tetragonal AlCa<sub>6</sub>Zn(1 0 0) in No. 139, film 13.2 angstroms in thickness by WC (remark: doubtful: it includes the strain energy of another functional's geometry) → surface energy 0.77 J/m²